Relaxed structures from a DFT study of Sb on Al's site at the Al core of the 90° Shockley partial in AlSb (F-43m)

They can include metastable forms and reference structures, such as a clean host or a free molecule. Learned potentials proposed many of the starting structures, and made any amorphous part.

The defect in the dipole's cell (Al287Sb289, charge -2), relaxed in r2SCAN:
576
Lattice="21.3824 -21.4636 0.0156 23.9224 21.4636 -0.0279 0 0 17.4789" pbc="T T T"
Sb 22.23 -18.338 0.039
Sb 17.029 -14.789 0.026
Sb 24.622 -14.743 0.03
Al 19.554 -13.875 0.032
Al 27.106 -13.8 0.027
Sb 11.951 -11.206 0.028
Sb 19.549 -11.188 0.027
Sb 27.091 -11.143 0.015
Al 14.485 -10.292 0.009
Al 22.075 -10.284 0.026
Sb 22.131 -7.606 0.027
Sb 29.627 -7.599 0.008
Al 9.376 -6.692 0.033
Al 17.096 -6.707 0.018
Al 24.659 -6.696 0.022
Al 32.142 -6.732 0.014
Sb 32.212 -4.081 0.01
Sb 39.498 -4.139 0.03
Sb 9.289 -4 0.047
Sb 17.235 -4.027 0.016
Sb 24.794 -4.023 0.027
Al 34.715 -3.207 0.006
Al 4.178 -3.127 0.04
Al 19.807 -3.136 0.024
Al 27.328 -3.105 0.019
Sb 35.155 -0.6 0.005
Sb 20.172 -0.475 0.024
Sb 41.555 -0.486 0.044
Sb 27.631 -0.437 0.028
Al 38.955 0.332 0.043
Al 22.711 0.448 0.026
Al 30.181 0.458 0.014
Sb 38.508 3.01 0.007
Sb 23.023 3.116 0.019
Sb 30.614 3.123 0.015
Sb 8.308 3.152 0.027
Sb 15.635 3.262 0.017
Al 25.566 4.026 0.024
Al 33.22 3.969 -0.001
Al 41.025 3.981 0.006
Al 18.135 4.081 0.018
Sb 18.206 6.731 0.012
Sb 25.687 6.706 0.015
Sb 33.285 6.672 0.005
Al 35.848 7.529 0.002
Al 13.226 7.638 -0.008
Al 20.711 7.614 0.01
Al 28.226 7.595 0.02
Sb 13.213 10.282 -0.009
Sb 20.733 10.277 0.008
Sb 28.264 10.282 0.011
Al 15.739 11.102 -0.003
Al 23.237 11.184 0.006
Al 30.797 11.17 0.013
Sb 15.72 13.737 -0.009
Sb 23.198 13.857 0.003
Sb 30.773 13.861 0.008
Al 18.194 14.678 0.009
Al 25.704 14.757 0.005
Sb 25.595 17.433 0.002
Al 20.549 18.315 0.01
Al 24.711 -17.415 0.055
Sb 3.834 -0.45 0.111
Al 1.266 0.46 0.055
Al 8.677 0.483 0.118
Al 15.105 0.673 0.34
Al 12.752 0.682 1.444
Sb 13.334 -3.904 2.044
Al 13.265 -6.618 2.134
Al 33.869 0.389 2.066
Sb 11.94 3.181 2.09
Al 9.47 7.672 2.144
Sb 18.452 -18.342 2.211
Al 20.955 -17.43 2.22
Sb 20.853 -14.753 2.211
Sb 28.363 -14.702 2.191
Al 15.725 -13.918 2.213
Al 23.36 -13.847 2.213
Sb 15.742 -11.205 2.204
Sb 23.342 -11.173 2.207
Sb 30.83 -11.148 2.18
Al 10.693 -10.259 2.217
Al 18.279 -10.293 2.214
Al 25.852 -10.258 2.207
Al 33.348 -10.31 2.193
Sb 33.34 -7.671 2.195
Sb 18.335 -7.6 2.22
Sb 25.899 -7.591 2.205
Sb 10.713 -7.534 2.213
Al 35.862 -6.875 2.189
Al 20.882 -6.707 2.215
Al 28.416 -6.684 2.195
Sb 35.842 -4.261 2.173
Sb 5.501 -3.996 2.228
Sb 21.023 -4.028 2.224
Sb 28.533 -4.017 2.2
Al 38.268 -3.246 2.221
Al 15.983 -3.076 2.179
Al 23.576 -3.117 2.217
Al 31.061 -3.129 2.193
Sb 31.333 -0.461 2.214
Sb 23.894 -0.45 2.236
Al 19.048 0.437 2.239
Al 26.459 0.462 2.238
Al 42.81 0.454 2.182
Sb 34.491 3.032 2.176
Sb 4.596 3.127 2.208
Sb 19.296 3.109 2.203
Sb 26.812 3.131 2.212
Al 37.14 3.835 2.185
Al 21.809 4.021 2.208
Al 29.392 4.002 2.228
Al 7.043 4.106 2.185
Al 14.388 4.169 2.17
Sb 37.116 6.577 2.187
Sb 21.928 6.696 2.197
Sb 29.489 6.697 2.206
Sb 14.453 6.805 2.196
Al 16.974 7.612 2.197
Al 24.445 7.608 2.199
Al 32.048 7.562 2.215
Sb 16.983 10.259 2.194
Sb 24.486 10.288 2.194
Sb 32.083 10.275 2.198
Al 19.482 11.156 2.196
Al 27.006 11.191 2.195
Sb 19.445 13.813 2.198
Sb 26.983 13.875 2.193
Al 21.929 14.741 2.189
Al 29.505 14.78 2.197
Sb 21.821 17.409 2.187
Al 24.299 18.329 2.186
Sb 23.969 21.002 2.189
Al 8.022 -3.052 2.269
Sb 37.814 -0.625 2.291
Sb 16.548 -0.454 2.274
Al 5.115 0.478 2.283
Sb 7.716 -0.37 2.441
Sb 12.774 -0.411 3.959
Sb 35.08 -0.68 4.128
Al 34.686 -3.29 4.344
Al 12.166 -3.01 4.282
Sb 15.55 3.115 4.329
Al 10.73 4.148 4.293
Sb 10.723 6.798 4.308
Sb 22.235 -18.33 4.406
Al 24.726 -17.416 4.406
Sb 17.054 -14.771 4.393
Sb 24.624 -14.744 4.395
Al 19.575 -13.866 4.396
Al 27.119 -13.829 4.39
Sb 11.956 -11.206 4.395
Sb 19.563 -11.184 4.393
Sb 27.094 -11.164 4.387
Al 14.479 -10.252 4.379
Al 22.087 -10.281 4.392
Al 29.598 -10.261 4.371
Sb 22.143 -7.605 4.392
Sb 29.621 -7.607 4.379
Sb 14.509 -7.534 4.356
Al 17.073 -6.671 4.402
Al 24.669 -6.691 4.391
Al 32.136 -6.745 4.377
Al 9.454 -6.561 4.402
Sb 32.171 -4.097 4.392
Sb 39.5 -4.106 4.414
Sb 17.173 -3.98 4.414
Sb 24.813 -4.02 4.392
Sb 9.49 -3.82 4.411
Al 4.148 -3.128 4.398
Al 19.769 -3.117 4.405
Al 27.346 -3.1 4.395
Sb 3.787 -0.455 4.396
Sb 41.666 -0.465 4.383
Sb 27.705 -0.442 4.408
Al 15.277 0.43 4.429
Al 22.685 0.45 4.435
Al 39.109 0.394 4.362
Al 1.25 0.467 4.391
Sb 23.031 3.117 4.393
Sb 30.659 3.077 4.408
Sb 38.555 3.057 4.364
Sb 8.241 3.264 4.381
Al 33.283 3.887 4.409
Al 18.06 4.004 4.376
Al 25.572 4.032 4.393
Al 41.065 4.006 4.365
Sb 33.314 6.614 4.399
Sb 18.174 6.672 4.376
Sb 25.697 6.717 4.382
Al 35.86 7.532 4.374
Al 20.683 7.579 4.38
Al 28.236 7.617 4.382
Al 13.22 7.671 4.375
Sb 20.719 10.248 4.377
Sb 13.214 10.311 4.373
Sb 28.289 10.311 4.376
Al 15.739 11.134 4.378
Al 23.221 11.169 4.377
Al 30.826 11.219 4.375
Sb 15.719 13.773 4.378
Sb 23.186 13.843 4.374
Sb 30.841 13.93 4.371
Al 18.199 14.704 4.385
Al 25.688 14.748 4.374
Sb 25.575 17.423 4.372
Al 20.566 18.324 4.372
Sb 20.13 -0.455 4.484
Al 30.303 0.389 4.518
Al 8.839 0.68 4.725
Al 11.198 0.673 5.798
Sb 11.918 3.184 6.449
Al 14.413 4.061 6.523
Sb 14.438 6.724 6.542
Al 9.479 7.661 6.503
Al 29.49 14.755 6.547
Sb 18.445 -18.337 6.593
Al 20.952 -17.431 6.591
Sb 20.853 -14.752 6.586
Sb 28.362 -14.696 6.588
Al 15.766 -13.876 6.576
Al 23.362 -13.848 6.58
Sb 15.76 -11.175 6.561
Sb 23.341 -11.173 6.579
Sb 30.838 -11.151 6.55
Al 10.694 -10.261 6.579
Al 18.296 -10.284 6.575
Al 25.853 -10.261 6.571
Al 33.349 -10.283 6.568
Sb 18.351 -7.6 6.57
Sb 25.901 -7.592 6.576
Sb 33.346 -7.641 6.571
Sb 10.711 -7.539 6.58
Al 35.86 -6.808 6.572
Al 20.894 -6.709 6.575
Al 28.418 -6.683 6.567
Al 13.259 -6.615 6.561
Sb 35.827 -4.172 6.571
Sb 5.473 -4.03 6.568
Sb 21.036 -4.035 6.572
Sb 28.545 -4.021 6.573
Sb 13.319 -3.9 6.552
Al 38.248 -3.151 6.572
Al 7.982 -3.078 6.57
Al 23.588 -3.121 6.575
Al 31.052 -3.055 6.572
Al 15.933 -3.046 6.62
Sb 23.935 -0.459 6.588
Sb 31.738 -0.495 6.574
Sb 37.99 -0.479 6.571
Al 35.36 0.351 6.57
Al 4.893 0.471 6.618
Al 26.476 0.46 6.577
Al 42.834 0.463 6.579
Sb 34.698 2.999 6.567
Sb 4.586 3.142 6.58
Sb 19.264 3.1 6.568
Sb 26.819 3.133 6.572
Al 37.242 3.937 6.565
Al 21.79 4.007 6.568
Al 29.396 4.016 6.568
Al 7.048 4.112 6.574
Sb 37.169 6.648 6.56
Sb 21.92 6.684 6.564
Sb 29.488 6.708 6.564
Al 16.953 7.583 6.555
Al 24.438 7.598 6.563
Al 32.045 7.574 6.56
Sb 16.976 10.235 6.555
Sb 24.481 10.277 6.559
Sb 32.082 10.283 6.557
Al 19.477 11.142 6.559
Al 27 11.178 6.558
Sb 19.449 13.801 6.558
Sb 26.971 13.858 6.555
Al 21.93 14.743 6.559
Sb 21.826 17.416 6.559
Al 24.305 18.335 6.56
Sb 24.008 21.015 6.572
Sb 7.376 -0.452 6.67
Al 18.826 0.445 6.65
Sb 16.211 -0.372 6.789
Sb 11.174 -0.434 8.308
Al 11.811 -3.043 8.64
Al 30.299 0.388 8.628
Al 10.756 4.147 8.634
Al 29.599 -10.262 8.736
Sb 14.54 -7.582 8.724
Sb 39.494 -4.111 8.731
Sb 27.7 -0.442 8.748
Sb 8.318 3.145 8.719
Sb 30.659 3.078 8.73
Sb 15.636 3.266 8.743
Al 33.282 3.888 8.724
Al 25.564 4.026 8.748
Sb 33.313 6.617 8.725
Sb 18.205 6.733 8.745
Sb 25.685 6.707 8.748
Sb 10.717 6.791 8.686
Al 35.858 7.534 8.743
Al 13.226 7.644 8.721
Al 20.71 7.611 8.748
Al 28.223 7.599 8.745
Sb 13.214 10.29 8.729
Sb 20.735 10.272 8.744
Sb 28.263 10.285 8.744
Al 15.736 11.123 8.734
Al 23.236 11.183 8.744
Al 30.797 11.173 8.74
Sb 15.716 13.764 8.735
Sb 23.198 13.855 8.743
Sb 30.773 13.864 8.738
Al 18.195 14.698 8.731
Al 25.703 14.756 8.742
Sb 25.595 17.431 8.744
Al 20.558 18.32 8.742
Sb 22.22 -18.333 8.785
Al 24.704 -17.414 8.762
Sb 17.051 -14.763 8.77
Sb 24.62 -14.742 8.77
Al 19.572 -13.859 8.771
Al 27.109 -13.81 8.761
Sb 11.953 -11.203 8.768
Sb 19.558 -11.175 8.767
Sb 27.091 -11.151 8.762
Al 14.488 -10.285 8.751
Al 22.084 -10.276 8.763
Sb 22.137 -7.599 8.766
Sb 29.623 -7.608 8.751
Al 9.377 -6.69 8.767
Al 17.097 -6.705 8.758
Al 24.666 -6.692 8.761
Al 32.136 -6.742 8.761
Sb 32.173 -4.096 8.751
Sb 9.293 -3.999 8.763
Sb 17.234 -4.025 8.752
Sb 24.804 -4.02 8.765
Al 34.687 -3.289 8.799
Al 4.176 -3.129 8.764
Al 19.806 -3.135 8.761
Al 27.34 -3.1 8.75
Sb 3.797 -0.457 8.844
Sb 20.166 -0.474 8.76
Sb 41.654 -0.469 8.766
Al 22.705 0.448 8.755
Al 39.103 0.395 8.781
Al 1.246 0.465 8.815
Al 8.705 0.475 8.762
Sb 23.021 3.116 8.753
Sb 38.556 3.059 8.767
Al 41.065 4.012 8.761
Al 18.135 4.082 8.753
Sb 35.08 -0.681 9.012
Al 15.116 0.678 9.074
Al 12.747 0.691 10.137
Sb 13.334 -3.901 10.774
Sb 11.948 3.19 10.791
Al 7.028 4.08 10.842
Sb 28.368 -14.721 10.938
Al 23.355 -13.843 10.949
Sb 15.742 -11.205 10.945
Sb 23.34 -11.171 10.947
Sb 30.828 -11.154 10.92
Al 25.851 -10.259 10.947
Al 33.347 -10.313 10.933
Sb 33.339 -7.674 10.942
Sb 25.899 -7.591 10.946
Sb 10.714 -7.534 10.948
Al 28.416 -6.685 10.937
Al 13.267 -6.617 10.876
Sb 28.533 -4.018 10.941
Al 38.267 -3.246 10.924
Al 15.986 -3.083 10.918
Al 23.576 -3.117 10.949
Al 31.062 -3.129 10.95
Sb 37.814 -0.626 10.856
Sb 31.333 -0.462 10.93
Al 26.459 0.462 10.925
Sb 19.295 3.108 10.938
Sb 26.811 3.131 10.929
Sb 4.569 3.151 10.946
Al 37.14 3.835 10.945
Al 21.809 4.021 10.943
Al 29.392 4.002 10.91
Al 14.4 4.173 10.896
Sb 37.116 6.577 10.93
Sb 21.928 6.695 10.935
Sb 29.489 6.697 10.922
Sb 14.454 6.808 10.927
Al 16.977 7.613 10.929
Al 24.445 7.607 10.934
Al 32.048 7.562 10.912
Al 9.473 7.665 10.867
Sb 16.982 10.259 10.925
Sb 24.486 10.287 10.932
Sb 32.084 10.275 10.919
Al 19.482 11.155 10.926
Al 27.007 11.189 10.93
Sb 19.444 13.813 10.918
Sb 26.981 13.874 10.931
Al 21.928 14.739 10.926
Al 29.505 14.771 10.928
Sb 21.818 17.407 10.925
Al 24.294 18.327 10.925
Sb 23.948 20.998 10.947
Sb 18.447 -18.342 10.974
Al 20.949 -17.426 10.969
Sb 20.848 -14.751 10.958
Al 15.725 -13.918 10.955
Al 10.694 -10.261 10.955
Al 18.279 -10.294 10.954
Sb 18.336 -7.601 10.959
Al 35.861 -6.876 10.953
Al 20.882 -6.708 10.953
Sb 35.841 -4.262 10.97
Sb 5.49 -3.999 10.963
Sb 21.023 -4.029 10.961
Al 8.034 -3.124 10.999
Sb 16.545 -0.459 11.013
Sb 7.596 -0.42 11.041
Sb 23.894 -0.449 10.957
Al 19.047 0.437 10.979
Al 4.992 0.506 11.025
Al 42.795 0.454 10.965
Sb 34.491 3.031 10.957
Al 33.87 0.388 11.074
Sb 12.768 -0.421 12.674
Al 12.182 -3.03 13.024
Al 10.801 4.171 12.99
Sb 10.721 6.811 13.047
Al 24.708 -17.393 13.147
Sb 17.031 -14.797 13.138
Sb 24.615 -14.729 13.137
Al 19.554 -13.88 13.141
Al 27.115 -13.832 13.126
Sb 11.954 -11.21 13.136
Sb 19.552 -11.196 13.134
Sb 27.096 -11.166 13.126
Al 14.477 -10.26 13.121
Al 22.077 -10.289 13.133
Al 29.6 -10.26 13.111
Sb 22.137 -7.612 13.131
Sb 29.625 -7.603 13.121
Sb 14.51 -7.539 13.096
Al 17.074 -6.677 13.143
Al 24.662 -6.694 13.129
Al 32.142 -6.738 13.125
Al 9.455 -6.581 13.14
Sb 32.21 -4.085 13.133
Sb 39.501 -4.135 13.115
Sb 24.803 -4.023 13.129
Sb 9.501 -3.825 13.15
Al 34.713 -3.209 13.137
Al 4.142 -3.143 13.141
Al 19.772 -3.12 13.143
Al 27.334 -3.105 13.125
Sb 35.153 -0.602 13.136
Sb 41.56 -0.483 13.115
Sb 27.637 -0.439 13.128
Al 38.957 0.329 13.103
Al 30.184 0.458 13.132
Sb 38.506 3.008 13.125
Sb 15.551 3.118 13.062
Sb 23.032 3.117 13.127
Sb 30.614 3.123 13.122
Sb 8.254 3.398 13.129
Al 18.068 4.004 13.115
Al 25.574 4.032 13.117
Al 33.221 3.967 13.134
Al 41.023 3.975 13.124
Sb 18.175 6.672 13.111
Sb 25.699 6.716 13.116
Sb 33.287 6.669 13.119
Al 35.85 7.526 13.116
Al 20.685 7.581 13.119
Al 28.238 7.613 13.108
Al 13.231 7.667 13.111
Sb 13.212 10.304 13.112
Sb 20.717 10.251 13.113
Sb 28.289 10.308 13.11
Al 15.742 11.113 13.117
Al 23.221 11.167 13.117
Al 30.827 11.213 13.103
Sb 15.722 13.745 13.122
Sb 23.182 13.842 13.115
Sb 30.838 13.927 13.106
Al 18.197 14.683 13.107
Al 25.686 14.743 13.114
Sb 25.566 17.419 13.115
Al 20.553 18.318 13.106
Sb 22.229 -18.33 13.153
Sb 17.177 -3.985 13.154
Sb 3.746 -0.47 13.15
Sb 20.133 -0.457 13.221
Al 15.289 0.435 13.171
Al 22.689 0.45 13.163
Al 1.208 0.463 13.152
Sb 8.905 0.656 13.398
Al 11.502 0.68 14.697
Sb 11.909 3.246 15.203
Sb 18.43 -18.359 15.334
Al 20.936 -17.441 15.337
Sb 20.841 -14.762 15.327
Sb 28.361 -14.695 15.325
Al 15.716 -13.927 15.317
Al 23.349 -13.85 15.328
Sb 15.739 -11.214 15.301
Sb 23.335 -11.176 15.32
Sb 30.834 -11.158 15.291
Al 10.694 -10.263 15.318
Al 18.277 -10.307 15.316
Al 25.847 -10.261 15.308
Al 33.346 -10.296 15.31
Sb 33.343 -7.657 15.311
Sb 18.342 -7.618 15.311
Sb 25.895 -7.592 15.313
Sb 10.712 -7.539 15.324
Al 35.859 -6.836 15.312
Al 20.885 -6.72 15.315
Al 28.412 -6.684 15.306
Al 13.263 -6.625 15.301
Sb 35.857 -4.216 15.311
Sb 5.472 -4.03 15.315
Sb 21.03 -4.043 15.312
Sb 28.529 -4.016 15.312
Sb 13.329 -3.907 15.294
Al 38.302 -3.229 15.312
Al 8.001 -3.129 15.311
Al 23.58 -3.126 15.315
Al 31.053 -3.12 15.311
Sb 37.895 -0.629 15.313
Sb 23.919 -0.461 15.327
Sb 31.381 -0.46 15.312
Al 33.98 0.308 15.311
Al 42.745 0.427 15.323
Al 4.85 0.502 15.339
Al 26.448 0.472 15.316
Sb 34.474 3.003 15.307
Sb 19.268 3.102 15.31
Sb 26.8 3.14 15.311
Sb 4.57 3.162 15.318
Al 37.112 3.816 15.306
Al 21.797 4.008 15.308
Al 29.366 4.03 15.307
Al 14.447 4.067 15.268
Sb 37.11 6.564 15.3
Sb 14.438 6.726 15.285
Sb 21.922 6.687 15.304
Sb 29.478 6.718 15.303
Al 16.961 7.574 15.297
Al 24.444 7.596 15.302
Al 32.03 7.598 15.3
Al 9.48 7.656 15.255
Sb 16.98 10.223 15.295
Sb 24.483 10.276 15.299
Sb 32.075 10.3 15.297
Al 19.477 11.144 15.299
Al 27.005 11.174 15.298
Sb 19.442 13.804 15.298
Sb 26.973 13.857 15.295
Al 21.924 14.743 15.3
Al 29.496 14.747 15.292
Sb 21.813 17.416 15.299
Al 24.293 18.336 15.303
Sb 23.953 21.011 15.324
Al 15.945 -3.046 15.361
Al 18.836 0.446 15.391
Al 7.026 4.115 15.392
Sb 7.347 -0.471 15.473
Sb 16.214 -0.371 15.531
Sb 11.142 -0.456 17.097
Al 11.817 -3.078 17.384
Al 10.746 4.15 17.43
Sb 10.714 6.792 17.437
Al 29.601 -10.255 17.477
Sb 14.541 -7.589 17.464
